Calculated properties

Calculations on LaGdCo6B4 [P6/mmm] with WC yield a magnetic moment of 0.6 μB per atom.
Calculations on SrCa3Au4P4 [C2/m] with GGA-PBEsol yield a bulk modulus B of 76 GPa.
With Stillinger-Weber (force field), we obtain for Cd3ZnSeTe3 [R3m] a stiffness matrix element C44 of 21.11 GPa, a ν_H of 0.295, a longitudinal sound velocity v_l (polycrystalline) of 3.713 km s⁻¹, a polycrystalline transverse sound velocity of 2.000 km s⁻¹ and a θ_D^el of 211.8 K.
With SOGGA, we obtain for CdZn5Se6 [P3m1] (lattice parameters set to MgZn5Se6 values) (remark: doubtful) an ε_∞ (isotropic average) of 7.511 and an isotropically averaged refractive index n(λ → ∞) of 2.741.
Calculations on TiAu4 [I4/m] (-0.75% strain applied along the [100] axis) with MACE-MPA-0 (machine-learned potential) yield a volume of 17 Å^3/atom.
With GGA-PBEsol, we obtain for NaRb2TlCl6 [R-3] (remark: without LO-TO splitting) an ω_max(Γ) of 260 cm⁻¹.
Calculations on GaAlO2 [R-3m] (+1.2% uniaxial strain along [1-100]) with PET-MAD-S 1.6 (machine-learned potential) yield a volume of 10 Å^3/atom.
Calculations on SnSSe [I4_1md] (+1% strain applied along the [110] axis) with r²SCAN yield a mean transverse normal strain of -0.301 %.